DFT results

| formula | case | theory | remark | ΔE(triplet → singlet) [kJ/mol] |
|---|---|---|---|---|
| gaseous Re(SiCl3)Cl4 | - | ωB97M-V//ωB97X-D3(BJ) | the singlet is spin-contaminated, so the true gap may be twice this; strong spin-orbit coupling is left out | 31.0 |
| gaseous Ni(Me-amd)(SiH3) | Me-amd: N,N'-dimethylacetamidinate | r2SCAN-D4//ωB97X-D3(BJ) | the singlet is spin-contaminated, so the true gap may be twice this | 19.8 |
| gaseous Co(cyclo[C(CHCH3)CHCHCHCH])(EtCp) | - | r2SCAN-D4//ωB97X-D3(BJ) | - | -0.9 |
| gaseous Re(CH3N(CH3)NH)Cl4 | - | PBE0-D3(BJ)//ωB97X-D3(BJ) | the singlet is spin-contaminated, so the true gap may be twice this; strong spin-orbit coupling is left out | 42.2 |
| gaseous Mo(OOH)I3 | - | r2SCAN-D4//ωB97X-D3(BJ) | the singlet is spin-contaminated, so the true gap may be twice this | 36.9 |
| gaseous Ni(CH3)2 | - | r2SCAN-D4//ωB97X-D3(BJ) | a ground state's spin is unsure | -21.9 |
| gaseous Mo(NH2)2Cl2 | - | r2SCAN-D4//ωB97X-D3(BJ) | - | 29.0 |
| gaseous Mo(C2H5)2Cl2 | - | ωB97M-V//ωB97X-D3(BJ) | the singlet is spin-contaminated, so the true gap may be twice this | 35.8 |